Formula; Space group; Case; Method; Remark; Surface energy per unit area [J m⁻²]; experiment
Ni₂SeS; No. 187; (112̄0)-oriented surface, 7.1 Å thick film; BLYP; doubtful: it includes the strain energy of another functional's geometry; -0.41; -
β-Si3N4; P63/m; (0001) surface, 5.8 Å film; DFT (LDA); doubtful: it includes the strain energy of another functional's geometry; 3.02; Si3N4 (phase not stated): mean surface energy = 1.8 J/m² (powder, clean, not oxidised)